Simulation summary

compound; symmetry; functional; magnetic moment [μ_B/atom]
AgCr(PO4)2; P-1; r²SCAN+U; 0.08
RaCoP2O7; P-1; r²SCAN+U; 0.00
Tl3AgNp2S6; C2/m; r²SCAN+rVV10; 0.00
YCoPdSi2; I-4m2; r²SCAN; 0.00